r2SCAN predicts that the (001) facet of gallium(III) antimonide (GaSb) [#139] has an electron work function of 4.36 eV. Experiment gives GaSb (zincblende, F-43m) a work function of 4.76 eV.
r2SCAN gives Ga2SnO4 [Ama2] a cell volume per atom of 14.9 Å3/atom.
r2SCAN predicts that the ZnCaLi(001) surface [#12] has a surface formation energy of 0.59 J m⁻².
vdW-DF-cx predicts that SnSbTe₃ [#11] has a cell volume per atom of 31.6 Å3/atom.
r2SCAN gives ZrCoSi [Pnma] (remark: the magnetic order is undecided) a maximum atomic magnetic moment μ_max of 0.84 Bohr magnetons, a spontaneous magnetization of 0.21 T, an unsigned degree of spin polarisation at E_F of 15 % and a lowest energy among non-FM spin configurations, referenced to FM of 1 meV per magnetic atom.
r2SCAN+rVV10 predicts that zinc-blende cadmium(II) selenide [#216] has a D_calc of 5.59 g/cm3, an energy relative to competing phases of -379 meV per atom and an E_coh per atom of 2.73 eV per atom. Measurements on it find a density of 5.66 g/cm³ (zinc blende). Measurements on CdSe (P63mc) find a cohesive energy of 108.8 kcal/mol (atomization energy per formula unit).
r2SCAN gives thallium vanadium sulfide (Tl₃VS₄) [#217] a shear modulus of 8 GPa and a Young's modulus of elasticity of 21 GPa.
HSE06, on the structure from r2SCAN, of the electrons alone, at long wavelengths gives SnSb₄O₁₂ [#60] a birefringence at the HSE06 level of 0.084 and an index of refraction calculated with HSE06 of 1.785.
HSE06 predicts that Mg3WN4 [Pmn21] has a formation energy of -0.91 eV per atom.
a learned potential predicts that SnPd₄Sb₃ [#44] (pair: Sb Sn) has an energy cost of the most favorable two-atom site exchange from a machine learning interatomic potential, in cells relaxed by that potential and not by DFT of 0.03 eV and a machine-learned potential energy difference, lowest competing ordering minus the given structure, in cells relaxed by that potential and not by DFT (smallest cells, or any size if clearly below that structure) of 2 meV per atom.
Eliashberg theory (on r2SCAN's linear response, with PBEsol's spin-orbit correction) predicts that Nb₂Te [#129] has a ξ_clean of 11.5 nm, a λ_ep⟨(ħω)²⟩ in r²SCAN, including any correction for spin–orbit coupling of 284 meV² and an Allen-Dynes logarithmic average frequency ω_ln (r2SCAN, any SOC correction included) of 12.6 meV.
TASK predicts that stannite ZnCu₂SiTe₄ has a theoretical direct–fundamental bandgap difference (TASK) of 0.15 eV.